{"formula": "orthorhombic CuO₆Ta₂", "xc": "r2SCAN+U", "bulk elastic modulus [GPa]": 195}
{"formula": "LiSc2F7", "sg": "I-4m2", "xc": "r2SCAN", "bulk elastic modulus [GPa]": 57}